At the DD-PBE0 on HSE06 geometries level, a silicon monovacancy in β-Si3N4 (charge 0, spin 1, about Cs symmetry, nucleus: Si with 4 N at 1.71 to 1.74 Å, 1.71 Å from the atom with the most spin, mean of 2 alike) shows a Voronoi atomic spin population ρ of 0.006 electrons.
According to DFT-r2SCAN, an O atom (bonded to 4 In; 3.12 Å from the defect) at interstitial H (charge -1; as H on metal; nearest metals Zn at 1.7 Å, In at 1.9 Å, Zn at 3.0 Å, Ga at 3.3 Å and Ga at 3.5 Å) in low-density amorphous InGaZnO4 (5.53 g/cm³) (remark: such values missed their lab check; a learned potential made the glass; usually not the lowest form at this charge) has an oxygen-17 quadrupolar coupling C_Q of 3.10 MHz and a quadrupolar asymmetry parameter ηQ of 0.49.
According to HSE06 on r2SCAN geometries, an O atom (bonded to 2 Ga and 2 Zn at 1.84 to 2.46 Å) in amorphous Ga-Zn oxide (Ga:Zn = 1:1) (defect-free, quenched sample 1) (remark: such values missed their lab check; a learned potential made the glass; the sign means little, as η is near 1) has an oxygen-17 quadrupolar coupling C_Q of -2.23 MHz.
At the RPBE ΔSCF on r2SCAN+rVV10 geometries level, a surface Ru atom (bonded to H and 9 Ru; level with the adsorbate-free surface's top heavy atom; one of 4 alike) beside reacted Mo(C6H6)2 (split into C12H10Mo (on Ru) and 2 × H (on Ru)) on adsorbate-free Ru(0001) (0.99 nm⁻² coverage) (remark: its lab check passed, but had no case like this; other products may be lower) shows a Ru 3d5/2 core-level binding energy relative to EF (calibrated against one experimental peak) of 279.66 eV and a Ru 3d5/2 core-level shift with respect to the substrate line of -0.33 eV.
According to r2SCAN+rVV10, the reaction O-SiMe2(NMe2)* + H2O + H2O → O-SiMe2(OH)* + HNMe2 + H2O (co-reactant's ligand exchange; following O-H* + SiMe2(NMe2)2 → O-SiMe2(NMe2)* + HNMe2; the grafted Si is bonded to one O of the surface) on α-cristobalite SiO2(101) with 4.9 single silanols per nm² (1.63 nm² cell) (remark: not checked against measurements) has a joint adsorption energy of the two molecules in the pre-reaction state, bound if negative of -0.84 eV, a reaction energy from separated reactants to separated products of -0.28 eV, a reaction energy for the lowest-energy site found, between separated reactants and separated products of -0.47 eV, an E(adsorbed products) − E(separated reactants), before desorption of -1.26 eV and an energy change on desorption of both gaseous reaction products of 0.98 eV.
According to r2SCAN-D4//ωB97X-D3(BJ), gaseous AlMe2(NHtBu) (name: (tert-butylamido)dimethylaluminium) (remark: not checked against measurements) has an adiabatic IE of 7.67 eV.
According to DFT-PBEsol, Pca2₁ ZrO2:N (3.12% anion-site substitution, 1.56% of O sites vacant for charge compensation) (epitaxial (001) film, 0% in-plane biaxial strain, Zr32O61N2 supercell, single domain, 1 = long axis, 3 = direction of P with fluorite as reference) (remark: not checked against measurements) has an elastic stiffness coefficient c11 (Voigt notation) of 365 GPa, an elastic stiffness coefficient c22 (Voigt notation) of 373 GPa, an elastic stiffness coefficient c33 (Voigt notation) of 375 GPa, an elastic stiffness coefficient c23 (Voigt notation) of 130 GPa, an elastic stiffness coefficient c13 (Voigt notation) of 116 GPa and an elastic stiffness coefficient c12 (Voigt notation) of 148 GPa.
At the transition-state theory on r2SCAN+rVV10 level, the reaction O-H* + Hf(NMe2)4 → O-Hf(NMe2)3* + HNMe2 (Hf(NMe2)4 = tetrakis(dimethylamido)hafnium) at a full inhibitor layer of butanethiol (bound by BuSH + OH* → C4H9S* + H2O; 3.3 per nm²), less one molecule per cell, on amorphous HfO2 with 6.7 OH per nm² (1.19 nm² cell, gas at 10 Pa) (remark: not checked against measurements; an unconfirmed saddle; one patch of a glass that a learned potential made; with estimated vibrations) shows a log10 of the reverse rate constant in s⁻¹ at 250 °C of 8.0 and a log10 γ (γ = reaction probability per collision) at 250 °C of -0.2.
At the r2SCAN+rVV10 level, single Sn atom on freestanding monolayer 1H-MoS2 with a V_Mo defect (remark: not checked against measurements; leaving the opening costs more) shows an activation energy for penetration of the sheet from its lowest-energy site of 2.05 eV.
According to RPBE ΔSCF on r2SCAN+rVV10 geometries, a surface W atom (bonded to 10 W, and to F and W of the adsorbate; level with the adsorbate-free surface's top heavy atom; one of 2 alike) beside the adsorbed product of the step WF6 → WF5* + F* on adsorbate-free W(110) (0.88 nm⁻² coverage) (remark: its lab check passed, but had no case like this; the product may have lower forms) has a W 4f7/2 core-level binding energy relative to EF (calibrated against one experimental peak) of 31.29 eV and a W 4f7/2 core-level shift with respect to the substrate line of -0.10 eV.
According to RPBE + transition-state theory with a kT/h prefactor, an O vacancy near the interface of SiO2 on a Si0.75Ge0.25(001) layer strained to the Si lattice (0.1 Å into the amorphous SiO2 from interface 1, total charge 0, reaction: Si-Si + HF → Si-F + H-Si) (remark: one path at one site in one model; not checked against measurements) has a log10(k_forward [s⁻¹]), ZPE included, at 125 °C of -5.5, a log10(k_forward [s⁻¹]), ZPE included, at 400 °C of 2.2, a log10(k_rev/s⁻¹) with zero-point energy correction at 125 °C of -16.4 and a log10(k_rev/s⁻¹) with zero-point energy correction at 400 °C of -4.2.
At the PBE0-D3(BJ)//ωB97X-D3(BJ) level, the gas-phase dissociative ionization e⁻ + Hf(OMe)4 → Hf(OMe)3⁺ + OCH3 + 2 e⁻ (remark: not checked against measurements) shows an Eth (thermochemical, 0 K) of 10.84 eV.
According to ωB97M-V//r2SCAN+rVV10, the reaction BH3(g) + H* → BH2* + H2(g) (exchange with a surface group; the two bonds swap partners) at a surface Si atom at a step's edge on H-covered Si(001)-2×1 with unrebonded SB steps (4.73 nm² cell) (remark: not checked against measurements) has an E_ads before reaction (negative = bound) of -0.69 eV, a reaction energy from separated reactants to separated products of 0.08 eV, an E(adsorbed products) − E(separated reactants), before desorption of 0.05 eV and a product desorption energy of 0.03 eV.
According to ωB97M-V//ωB97X-D3(BJ), gaseous Me2SO (name: dimethyl sulfoxide) has a VIE of 8.98 eV and an adiabatic IE of 8.72 eV.
According to ωB97M-V//ωB97X-D3(BJ), gaseous MgCp (name: (cyclopentadienyl)magnesium) has a Mg 3s character of the orbital vacated on vertical ionization of 88 %, an ionized-orbital character not attributable to occupied free-atom shells (vertical ionization) of 7 % and a r_rms of the orbital vacated on vertical ionisation of 1.9 Å.
According to DFT-PBEsol, a foreign W atom on the (100) crystal face of cubic Cu (No. 225) (substitutional W on a top-layer Cu site at the step foot of unreconstructed vicinal (9 -1 1), 11.4 Å wide terraces, one W every 7.6 Å along the [011] step direction) (remark: converged only to about 0.04 eV) has a work function minus that of the bare surface of 0.11 eV.
According to DFT-r2SCAN, glassy W64B20N16 (nonmagnetic calculation) (remark: not checked against measurements; a learned potential made the glass) has a mass density (ρm) of 16.06 g/cm3 and a density of states at the Fermi level of 0.43 states/(eV atom).
At the HSE06 ΔSCF level, a Ga atom (bonded to 3 N at 1.87 Å; 2.4 Å from the defect's centre; 5.9 Å into the Al0.25Ga0.75N from the interface at the Ga face (0001) of Al0.25Ga0.75N) at an N vacancy (charge +3; 6.1 Å into the Al0.25Ga0.75N from the interface at the N face (000-1) of Al0.25Ga0.75N) in a stack of Al2O3/Al0.25Ga0.75N(0001) interface (remark: atoms' shifts narrowly missed their lab check; one small model of the interface; the glass has partly ordered) shows a ΔEB(Ga 2p) relative to the same atom in the defect-free system of 2.02 eV.
According to rev-vdW-DF2, a CHCCHCHC surface species on tetragonal MoSi2(110) with Mo and Si in the outermost layer (remark: this method missed its lab check) has a formation energy with CH4(g) and H2(g) as reference states of 5.02 eV.
At the DFT-r2SCAN level, a calcium dopant on a gallium site in cubic GaAs (charge state -1) shows an off-center displacement of Ca of 0.01 Å.
At the ωB97M(2)//PBE0-D3(BJ) level, the gas-phase reaction LaCp2(OSiMe3) → LaCp2 + OSiMe3 (remark: not checked against measurements) shows an enthalpy of bond dissociation at 298 K of 545.3 kJ/mol.
According to ωB97X-D3(BJ), gaseous SiF(NCO)⁺ (doublet, cation of: fluoro(isocyanato)silicon) has a Si partial atomic charge (Hirshfeld) of 0.93 e, a F partial atomic charge (Hirshfeld) of -0.08 e, a Hirshfeld charge on the isocyanato ligand of 0.15 e, an unpaired spin population on silicon from Hirshfeld analysis of 0.75, an unpaired spin population on fluorine from Hirshfeld analysis of 0.09 and a Hirshfeld spin population on the isocyanato ligand of 0.16.